DFT results

crystal, symmetry, theory, computed band gap Eg [eV]
Ca1 Se4 Y2, I-42d, r2SCAN, 2.20
Ni3 Rb2 Se4, Fmmm, HSE06, 1.74
KLiO, Cmce, HSE06, 4.27
stibioclaudetite (SbAsO3), P21/c, HSE06+D3, 3.46
Chevrel phase InMo6S8, -, r²SCAN+rVV10, 0.00
Cl6 Ga1 Nb1, R-3, HSE06, 2.11
barium selenite, Pm-3m, HSE06, 0.00
Cs2NiSe4, C2/m, r²SCAN+rVV10, 0.73
As1 In3 Se3, P3m1, HSE06, 0.08
Al1 In1 S4 Si1, I222, HSE06, 3.29
Na1 P3 Zn4, P4/mmm, rev-vdW-DF2, 0.28
Ba1 F1 N6 Na1, I4/mcm, r²SCAN+rVV10, 4.30